When TiO₂:Sc (rutile, 2 Sc_Ti + 1 V_O in 8 f.u.) (lowest arrangement found, (101) film clamped to the lattice of MoO2, space group P1) is calculated with r2SCAN+rVV10 (remark: not checked against measurements), the avg. bond distance for Ti is 1.921 Å, the smallest nearest-neighbor distance around Ti is 1.752 Å, the effective coordination number of Ti is 5.1, the greatest distance of any Ti atom from its ideal site is 0.44 Å, the avg. bond distance for Sc is 2.117 Å and the smallest nearest-neighbor distance around Sc is 2.065 Å.

When the reaction Co(Me-amd)2(g) + 2/3 Si3H8(g) → CoSi2(s) + HMe-amd(g) + CH3NCNCH3(g) + 1/2 C2H4(g) + 8/3 H2(g) (HMe-amd: N,N'-dimethylacetamidine, Me-amd: N,N'-dimethylacetamidinate) is calculated with rev-vdW-DF2 (remark: this method missed its lab check, putting depositions too far uphill), the E_elec(products) − E_elec(reactants) is -1.50 eV, the reaction Gibbs energy at 200 °C with all gaseous species at partial pressures of 1 bar is -3.55 eV, the reaction Gibbs energy at 300 °C with all gaseous species at partial pressures of 1 bar is -3.94 eV and the reaction Gibbs energy at 400 °C with all gaseous species at partial pressures of 1 bar is -4.33 eV.

When the loss of one H atom from adsorbed CH₃NHCH₂C to the Ni(111) surface, leaving CH₃NHCHC* and H* is calculated with harmonic transition-state theory on rev-vdW-DF2 (remark: this method missed its lab check on barriers), the log10 of the forward rate constant in s⁻¹ at 200 °C is 7.5, the log10 of the forward rate constant in s⁻¹ at 300 °C is 8.4, the log10 of the forward rate constant in s⁻¹ at 400 °C is 9.1 and the log10 of the site-normalized backward rate constant in s⁻¹ at unit coverages, 300 °C is 5.8.

When the reaction Al-O + H2O → Al-OH + H-O of one molecule with one Al-O bond in glassy MgAl₂O₄ (at one 1.78 Å bond picked as typical, with the attacked Al bonded to 4 O, and the leaving O to 3 Al at angles of 112° and 117° to the bond, at the transition state) is calculated with r2SCAN+rVV10 (remark: a learned potential made the glass; other bonds change too; the attacked bond doesn't fully break; a higher saddle may lie on the way), the Bader effective charge of the Al being attacked is 2.50 e, the QTAIM charge of the leaving O atom is -1.56 e, the Bader effective charge of the O atom originating from the molecule is -1.47 e and the net Bader charge on the transferring H is 0.66 e.

We ran r2SCAN+rVV10 on polar orthorhombic Hf₀.₅Zr₀.₅O₂ (space group 29) with cation-site Sc at 12.5% and compensating O vacancies on 3.12% of the O sublattice ((111) film at -2% biaxial strain, one quasi-random Hf14Zr14Sc4O62 cell, single domain, axis 1 the long one and 3 along the polarization as counted from fluorite) (remark: not checked against measurements; the polar phase is strongly distorted; functionals disagree widely) and found that its piezoelectric strain coefficient d33,f of a clamped thin film, normal to the film plane is -2.00 pm/V.

When a Ga atom (bonded to 4 O; 3.00 Å from the defect) at interstitial H (charge -1; as H on metal; nearest metals Zn at 1.7 Å, In at 1.9 Å, Zn at 2.6 Å, Ga at 2.8 Å and Ga at 3.0 Å) in InGaZnO₄ (amorphous, quench rate = 270 K/ps) is calculated with r2SCAN (remark: not checked against measurements; a learned potential made the glass; usually not the lowest form at this charge; without the cell's charged background, about 0.2 eV higher per unit of positive charge; with the core hole its sign may differ), the initial-state Ga 1s binding energy relative to the average for gallium in the defect-free film is 0.01 eV and the initial-state ΔBE(Ga 1s) vs. the same atom without the defect is -0.08 eV.

When a single Ir adatom at an Mn-substituted B-type step of Ir(111), with every second edge atom replaced by Mn is calculated with transition-state theory on RPBE with PBEsol's prefactor (remark: the same calculation in r2SCAN+rVV10 missed its lab check on barriers; the adatom is metastable, as it's lower once it enters or rearranges the surface; the added element's arrangement is assumed), the single-path rate of adatom descent at the step via the hopping mechanism at 25 °C is 0.014 s⁻¹, the single-path rate of adatom descent at the step via the hopping mechanism at 100 °C is 9.7 s⁻¹, the single-path rate of adatom descent at the step via the hopping mechanism at 250 °C is 17000 s⁻¹ and the single-path rate of adatom descent at the step via the hopping mechanism at 400 °C is 1.1e+06 s⁻¹.

We ran scalar-relativistic r2SCAN on an isolated neutral S–Ge atom pair (lowest electronic state found, relative to the separate atoms) (remark: not checked against measurements) and found that its E_int at R = 0.2 Å is 9647.4 eV, its E_int at R = 0.25 Å is 5992.5 eV, its E_int at R = 0.3 Å is 3869.2 eV, its E_int at R = 0.35 Å is 2613.4 eV, its E_int at R = 0.4 Å is 1843.9 eV and its E_int at R = 0.45 Å is 1350.8 eV.

We ran r2SCAN + Boltzmann transport on hcp Ru(112̄0) with 7.5 × 10¹⁴ F atoms/cm², randomly deposited and annealed (mean of 2 samples, 80 Å² surface cell) (remark: this method missed its lab check) and found that its 1 − p, with p the Fuchs specularity parameter (0 for specular reflection) is 0.773, its direction-averaged (ρ − ρ_bulk)·d per surface of a thick film is 5.95 μΩ cm nm, its surface-scattering contribution to the resistivity–thickness product per surface, thick-film limit, current along [0001] is 3.25 μΩ cm nm and its surface-scattering contribution to the resistivity–thickness product per surface, thick-film limit, current along [11̄00] is 8.65 μΩ cm nm.

When the recoil ejection of Hf from the surface of bare monoclinic HfO2(-111) (kick along the outward normal to the Hf atom, which has 6 Hf-O bonds to the surface and lies 0.91 Å below the highest atom, 1.31 nm² cell at 0 K) is calculated with r2SCAN (remark: not checked against measurements), the energy cost of removing a neutral hafnium atom with all atomic positions fixed is 24.62 eV.

When a lone F atom on a substrate-free monolayer of hexagonal BN with one vacant B site is calculated with r2SCAN+rVV10 (remark: only between two bound sites, not for getting free; leaving the opening costs more), the zero-point correction to the barrier to pass through the sheet from where it lands is 0.00 eV.

When the gas-phase dissociative ionization e⁻ + SbFCl2 → SbCl2⁺ + F + 2 e⁻ is calculated with PBE0-D3(BJ)//ωB97X-D3(BJ) (remark: not checked against measurements), the thermochemical threshold at 0 K is 12.81 eV.

When the gas-phase reaction Si(NEt2)4 → Si(NHEt)(NEt2)3 + C2H4 is calculated with ωB97M(2)//PBE0-D3(BJ) (remark: not checked against measurements), the Δ‡H at 298 K (one step) is 288.4 kJ mol⁻¹.

We ran r2SCAN+rVV10 on a rearranged form of fluorinated rutile TiO2(110), with terminal F and bridging F, after replacing 5.2 O per nm² by 2 F each (1.15 nm² cell) (remark: a rebuilt layer, which a real surface needn't reach; sensitive to the slab's thickness) and found that its avg. Bader partial charge prior to modification, surface Ti binding 1 added F is 2.38 e, its q_Ti from Bader analysis, averaged over surface Ti with 1 bonded added F, after modification is 2.42 e, its average length of intact back bonds to F and O before modification, for surface Ti that bonds to 1 added F is 1.963 Å and its mean bond length of the unbroken Ti–F and Ti–O backbonds after surface modification (surface Ti bound to 1 of the added F atoms) is 1.932 Å.

When the reaction Rh(cyclo[CH2CHCHCHCHCH])* → Rh* + cyclo[CH2CHCHCHCHCH]* on Rh(111) is calculated with r2SCAN+rVV10//rev-vdW-DF2 (remark: the same calculation in rev-vdW-DF2 missed its lab check; DFT didn't follow the whole path; the slab's lower magnetic state isn't used), the forward barrier Ea,fwd, referenced to the adsorbed reactant is 0.88 eV.

When CH2CH adsorbed on Si-terminated PtSi(011) (axes b < a < c) is calculated with rev-vdW-DF2, the total net Bader charge summed over the adsorbate atoms is -0.66 e, the ΔΦ (after minus before adsorption) at one adsorbate per 1.58 nm² is -0.22 eV and the highest harmonic vibrational frequency of the adsorbate is 3103 cm-1.

When NiZnSb [F-43m] (r2SCAN structure) is calculated with PBEsol, the G/A (ballistic) across (001) is 0.754 ×10¹⁵ S/m², the G/A (ballistic) across (110) is 0.742 ×10¹⁵ S/m² and the G/A (ballistic) across (111) is 0.779 ×10¹⁵ S/m².

We ran r2SCAN on an added Ru atom in a-Si₃N₄ (charge +1, mean over cells' lowest sites) (remark: a learned potential made the glass; the guest binds to a flaw of the glass in some cells) and found that its Bader charge of Ru is 0.38 e and its total magnetisation is 1 μ_B.

We ran HSE06-D3(BJ)//r2SCAN+rVV10 with a ωB97M-V cluster correction on the etch step (*O)2SiF2 + CH3F(g) → (*O)SiF3 + *OCH3 (CH3F breaking the Si-O back bond) on a-SiO₂ with F at an areal density of 4.1 × 10¹⁴ cm⁻² (at the Si that starts bonded to F at 1.56, F at 1.58, O at 1.60 and O at 1.61 Å, whose 1.61 Å bond breaks, 1.45 nm² cell) (remark: r2SCAN+rVV10 missed its lab check on barriers; one patch of a glass that a learned potential made; one site of one small amorphous model; the surface is metastable, as it has a lower form) and found that its Ea (from the adsorbed state) is 2.52 eV, its transition-state energy relative to the separated reactants is 2.22 eV, its reverse barrier is 2.51 eV and its Ea,overall (largest value of later-state energy minus earlier-state energy) is 2.52 eV.

When a vanadium-for-C substitution in 3C-silicon carbide [F4̄3m] is calculated with DD-RSH-CAM (remark: less sure for a partly filled d or f shell; this method missed its lab check), the charge-state transition level (3+/2+) referenced to the VBM is 0.74 eV, the charge-state transition level (3+/2+) under the CBM is 1.71 eV, the charge-state transition level (2+/1+) referenced to the VBM is 1.40 eV, the charge-state transition level (2+/1+) under the CBM is 1.05 eV, the charge-state transition level (1+/0) referenced to the VBM is 1.97 eV and the charge-state transition level (1+/0) under the CBM is 0.47 eV.

We ran RPBE//rev-vdW-DF2 on the loss of one O atom from adsorbed CH₂CO to the W(110) surface, leaving CH₂C* and O* and found that its forward barrier Ea,fwd, referenced to the adsorbed reactant is 0.35 eV and its energy of the activated complex relative to the reactant in the gas phase is -1.67 eV.

When an Asᵢ center in cubic indium(III) oxide (charge +3) is calculated with r2SCAN (remark: rough, as an atom is too loosely held to be harmonic), the As self-force constant along the softest principal axis is 24.2 eV/Å², the on-site IFC of As (intermediate axis) is 24.2 eV/Å² and the As self-force constant along the stiffest principal axis is 28.5 eV/Å².

We ran r2SCAN+rVV10 on one CO2 molecule in PSG with a 1:8 P:Si atomic ratio (modeled as Si₃₂P₄O₇₄) (at one cell's lowest site, centred 2.78 Å from the nearest atom of the undisturbed glass, closest contact C to O 2.82 Å, at rest) (remark: the glass is a bond-switching model) and found that its QTAIM charge of the molecule is -0.01 e, its r_max (longest bond in the molecule) is 1.170 Å, its largest shift in position of a host atom is 0.06 Å and its deformation energy of the glass is 0.01 eV.

When gaseous Pd(allyl)2 (name: bis(allyl)palladium) is calculated with ωB97X-D3(BJ), the Pd partial atomic charge (Hirshfeld) is 0.54 e and the Hirshfeld charge on each allyl ligand is -0.27 e.

We ran r2SCAN on diffusion of interstitial Al in gallium(III) phosphide (GaP) (path: the lowest for long-range travel, charge +1) (remark: a rival form or path lies close; not checked against measurements) and found that its ΔVm (> 0 if the migration barrier rises under compression) is 2.7 Å³, its rate of change of the diffusion barrier with equibiaxial tensile strain in the (001) plane is -17 meV/%, its minimum strain derivative of the migration barrier over orientations, uniaxial stress along [110] (tensile strain positive) is -47 meV/% and its largest (most positive) strain coefficient of the migration energy among orientations, under uniaxial tension along [110] is 30 meV/%.

We ran rev-vdW-DF2//r2SCAN+rVV10 on the reaction Ga* + 3 F* + 2 SiH4(g) → Ga vacancy + GaH2F(g) + 2 SiH3F(g) at a top Ga atom (originally bonded to 3 F and 2 O) on surface-fluorinated β-Ga₂O₃(010), 11.6 F nm⁻² (1.37 nm² cell) (remark: r2SCAN+rVV10 missed its lab check on which materials etch; the surface is metastable, as it has a lower form) and found that its energy of the overall reaction per atom removed is 2.73 eV.

We ran LAK on r2SCAN geometries on a metal with a share of the trapped electrons at an O vacancy (charge 0) in non-crystalline In-Ga oxide of metal composition In:Ga = 1:5 (remark: such values missed their lab check; a learned potential made the glass; some sites include a lasting rearrangement of the glass) and found that its mean absolute ⁷¹Ga quadrupolar coupling constant C_Q over 12 sites where that atom is Ga is 23.4 MHz, its smallest absolute ⁷¹Ga NQCC (C_Q) across 12 sites where that atom is Ga is 9.6 MHz, its ⁷¹Ga nuclear quadrupole coupling constant C_Q (largest absolute value, 12 sites with Ga in that position) is 35.6 MHz, its std. dev. (1σ) of abs(C_Q) for ⁷¹Ga over 12 sites where the atom is Ga is 8.2 MHz, its size of the quadrupole coupling C_Q of ⁷¹Ga (mean over the 8 sites where it's bonded to 3 O) is 24.3 MHz and its size of the quadrupole coupling C_Q of ⁷¹Ga (mean over the 4 sites where it's bonded to 4 O) is 21.7 MHz.

When 3C-SiC:N (F-43m, [N] = 3.0×10²¹ cm⁻³, 6.25% of Si sites) (periodic array of neutral dopants, at the undoped r2SCAN lattice, site symmetry 3m, no spin-orbit coupling) is calculated with LAK on r2SCAN geometries (remark: not checked against measurements), the doping-induced shift ΔE of the lowest sublevel of the split CB edge for minority-spin electrons is -0.066 eV, the spectral weight of the lowest component of the split conduction band minimum in the minority-spin channel is 18 %, the shift of the second-lowest minority-spin CBM-derived level upon doping is 0.303 eV, the spectral weight of the next-to-lowest minority-spin level formed by the splitting of the bottom of the conduction band is 64 %, the shift on doping of the third-lowest level into which the conduction band edge splits (minority spin) is 0.490 eV and the spectral weight of the third-lowest level into which the conduction band edge splits (minority spin) is 7 %.

When columnar-ordered In-substituted wurtzite AlN (In on 16.7% of cation sites, filled columns parallel to the c axis) (stress-free, Al40In8N48 cell, uniform polarization reversal through the layered hexagonal structure) is calculated with r2SCAN+rVV10, the average relative displacement of anions and cations on polarization reversal is 1.205 Å and the path-averaged Z* per anion is -2.97 e.

We ran rev-vdW-DF2 on the reaction Mo((CH3)3CN)* → Mo(CH3C(CH2)(CH3)N)* + H* on Si-terminated Mo5Si3(110) (remark: this method puts whole depositions too far uphill) and found that its surface reaction energy ΔE, each adsorbate in its own cell is 0.05 eV.

When a C atom (bonded to 3 H and Al; one of 2 alike) of intact adsorbed AlMe2F on hydroxylated α-Al2O3(0001), with 15.3 bridging OH per nm² (coverage 0.73 per nm²) is calculated with PBEsol ΔSCF on r2SCAN+rVV10 geometries (remark: its lab check passed, but had no case like this), the C 1s core-electron binding energy (CEBE) from the adsorbate-free substrate's vacuum level on a scale anchored to one measured line is 287.75 eV.

We ran r2SCAN with HSE06 band edges on interstitial W in wurtzite AlN [P63mc] (in the growth that favours it most, with chemical potentials relative to the elements of 0 eV for W) (remark: a lower state may be missing; the defect may not keep this charge in a larger cell; an unsure finite-size correction; not checked against measurements) and found that its ΔEf(q = +6) with the Fermi energy at the VBM is 1.73 eV.